the surface reaction cyclo[CH(O)CHCHCHCH](ads) → Cp(ads) + O(ads) on Mo(111) was studied in harmonic transition-state theory on optB88-vdW//rev-vdW-DF2 (remark: the same calculation in rev-vdW-DF2 missed its lab check on barriers), where its log10 of the forward rate constant in s⁻¹ (200 °C) equals 10.4, its log10 of the forward rate constant in s⁻¹ (300 °C) equals 10.9, its log10 of the forward rate constant in s⁻¹ (400 °C) equals 11.3 and its log10 of the backward rate constant in s⁻¹ (300 °C, per site at unit coverages) equals -2.8.
the reaction Ru(Me-amd)2(CO)2* → Ru(Me-amd)(CO)2* + Me-amd* on Ru(0001) precovered with 10.1 H per nm² (1.59 nm² cell, Me-amd: N,N'-dimethylacetamidinate) was studied in harmonic transition-state theory on rev-vdW-DF2 (remark: this method missed its lab check on clean surfaces' barriers; the search may have missed a lower arrangement of the layer; DFT didn't follow the whole path; may be too fast, as any rise to the separated fragments isn't counted), where its log10 of the forward rate constant in s⁻¹ (200 °C) equals 10.7, its log10 of the forward rate constant in s⁻¹ (300 °C) equals 11.1, its log10 of the forward rate constant in s⁻¹ (400 °C) equals 11.5 and its log10 of the reaction probability per collision from the gas (300 °C, if the layer doesn't block it) equals 0.0.
the reaction SiH2OC(CH3)(CHC(CH3)(O))* → acac* + SiH2* on Sc/Si-terminated ScSi(010) (axes c < a < b) (acac: acetylacetonate) was studied in harmonic transition-state theory on rev-vdW-DF2 (remark: this method missed its lab check on barriers; the program warned about an electronic state), where its log10 of the forward rate constant in s⁻¹ (200 °C) equals 9.6, its log10 of the forward rate constant in s⁻¹ (300 °C) equals 10.3, its log10 of the forward rate constant in s⁻¹ (400 °C) equals 10.7 and its log10 of the backward rate constant in s⁻¹ (300 °C, per site at unit coverages) equals 5.0.
Within harmonic transition-state theory on RPBE//rev-vdW-DF2, the reaction Co(iPr-dad)* → Co(CH3CH(CH3)NCHCNCH(CH3)CH3)* + H* on Si-terminated CoSi2(111) (iPr-dad: 1,4-diisopropyl-1,4-diazabutadiene) (remark: the barrier may be too low, as DFT didn't follow the whole path) is found to have a log10 of the forward rate constant in s⁻¹ (200 °C) of 4.4, a log10 of the forward rate constant in s⁻¹ (300 °C) of 6.0, a log10 of the forward rate constant in s⁻¹ (400 °C) of 7.1 and a log10 of the backward rate constant in s⁻¹ (300 °C, per site at unit coverages) of 1.5.
breakdown of AlH(CH3)I already adsorbed on Al-terminated θ-CuAl2(001) into co-products AlHI* and CH3* was studied in harmonic transition-state theory on r²SCAN+rVV10//rev-vdW-DF2 (remark: the same calculation in rev-vdW-DF2 missed its lab check on barriers), where its log10 of the forward rate constant in s⁻¹ (200 °C) equals 6.2, its log10 of the forward rate constant in s⁻¹ (300 °C) equals 7.2, its log10 of the forward rate constant in s⁻¹ (400 °C) equals 7.8, its log10 of the backward rate constant in s⁻¹ (300 °C, per site at unit coverages) equals 10.2 and its log10 of the reaction probability per collision from the gas (300 °C) equals 0.0.
Within harmonic transition-state theory on rev-vdW-DF2, the reaction Rh(MeCp)(chd)* + O* → Rh(chd)* + cyclo[C(CH3)(O)CHCHCHCH]* on Rh(111) (chd: 1,3-cyclohexadiene) (remark: this method missed its lab check on barriers; the path may rise further; only an estimate, as no saddle converged) is found to have a log10 of the forward rate constant in s⁻¹ (200 °C, per site at unit coverages) of 9.5, a log10 of the forward rate constant in s⁻¹ (300 °C, per site at unit coverages) of 9.9, a log10 of the forward rate constant in s⁻¹ (400 °C, per site at unit coverages) of 10.2 and a log10 of the backward rate constant in s⁻¹ (300 °C, per site at unit coverages) of 0.7.
the reaction of adsorbed H2O with adsorbed O to give 2 adsorbed OH on Cu(111) was studied in harmonic transition-state theory on r²SCAN+rVV10//rev-vdW-DF2 (remark: the same calculation in rev-vdW-DF2 missed its lab check on barriers; a lower minimum lies just before the saddle), where its log10 of the forward rate constant in s⁻¹ (200 °C, per site at unit coverages) equals 13.0, its log10 of the forward rate constant in s⁻¹ (300 °C, per site at unit coverages) equals 13.1 and its log10 of the forward rate constant in s⁻¹ (400 °C, per site at unit coverages) equals 13.0.
Within harmonic transition-state theory on optB88-vdW//rev-vdW-DF2, the reaction SiFI2* → SiI2* + F* on Si-terminated IrSi(011) (axes b < a < c) (remark: the same calculation in rev-vdW-DF2 missed its lab check on barriers) is found to have a log10 of the forward rate constant in s⁻¹ (200 °C) of 8.0, a log10 of the forward rate constant in s⁻¹ (300 °C) of 8.8, a log10 of the forward rate constant in s⁻¹ (400 °C) of 9.4 and a log10 of the backward rate constant in s⁻¹ (300 °C, per site at unit coverages) of 3.9.
the dissociation of adsorbed SiHF2 into adsorbed SiHF and adsorbed F on the Si-terminated (021) surface of C49-TiSi2 (indexed with a < c < b) was studied in harmonic transition-state theory on r²SCAN+rVV10//rev-vdW-DF2 (remark: the same calculation in rev-vdW-DF2 missed its lab check on barriers), where its log10 of the forward rate constant in s⁻¹ (200 °C) equals 3.7, its log10 of the forward rate constant in s⁻¹ (300 °C) equals 5.3, its log10 of the forward rate constant in s⁻¹ (400 °C) equals 6.4 and its log10 of the backward rate constant in s⁻¹ (300 °C, per site at unit coverages) equals 5.7.
the reaction H2O* + F* → HF* + OH* on Ir(211) was studied in harmonic transition-state theory on rev-vdW-DF2 (remark: this method missed its lab check on barriers; the saddle is mainly another motion than the bond's breaking), where its log10 of the forward rate constant in s⁻¹ (200 °C, per site at unit coverages) equals 8.4, its log10 of the forward rate constant in s⁻¹ (300 °C, per site at unit coverages) equals 8.8, its log10 of the forward rate constant in s⁻¹ (400 °C, per site at unit coverages) equals 9.1 and its log10 of the backward rate constant in s⁻¹ (300 °C, per site at unit coverages) equals 9.5.
the reaction TiI4* + SiI3* → TiI3* + SiI4* on Si-terminated TiSi(210) (axes b < c < a) was studied in harmonic transition-state theory on r²SCAN+rVV10//rev-vdW-DF2 (remark: the same calculation in rev-vdW-DF2 missed its lab check on barriers; an adsorbate has partly split; close to its periodic image, so may depend on the cell's size; a lower path, on which other bonds change too, may exist; a much lower path may exist), where its log10 of the forward rate constant in s⁻¹ (200 °C, per site at unit coverages) equals -13.0, its log10 of the forward rate constant in s⁻¹ (300 °C, per site at unit coverages) equals -8.6, its log10 of the forward rate constant in s⁻¹ (400 °C, per site at unit coverages) equals -5.5 and its log10 of the backward rate constant in s⁻¹ (300 °C, per site at unit coverages) equals -8.5.
the reaction MoCl4* + SiCl3* → MoCl3* + SiCl4* on Si-terminated hexagonal MoSi2(10-11) was studied in harmonic transition-state theory on optB88-vdW//rev-vdW-DF2 (remark: the same calculation in rev-vdW-DF2 missed its lab check on barriers; the surface itself rearranges; only an estimate, as no saddle converged; further bonds break past the saddle), where its log10 of the forward rate constant in s⁻¹ (200 °C, per site at unit coverages) equals 8.9, its log10 of the forward rate constant in s⁻¹ (300 °C, per site at unit coverages) equals 9.5, its log10 of the forward rate constant in s⁻¹ (400 °C, per site at unit coverages) equals 9.9 and its log10 of the backward rate constant in s⁻¹ (300 °C, per site at unit coverages) equals 6.7.
Within harmonic transition-state theory on optB88-vdW//rev-vdW-DF2, the elementary step Si2H6_ad → 2 SiH3_ad on Si-terminated TaSi2(10-12) (remark: the same calculation in rev-vdW-DF2 missed its lab check on barriers; an adsorbate has partly split; it probably has a faster way to split; no saddle, as the path falls straight to the products) is found to have a log10 of the forward rate constant in s⁻¹ (200 °C) of 9.8, a log10 of the forward rate constant in s⁻¹ (300 °C) of 10.2 and a log10 of the forward rate constant in s⁻¹ (400 °C) of 10.6.